When WGeSi (space group I4mm) is calculated with PET-OMAD-S (machine-learned potential), the energy of formation is -0.22 eV per atom.

We ran PBE+U on MnFeS2O8 (space group Amm2) (2 + 2 superlattice) and found that its largest spin moment on one atom is 4.694 μB.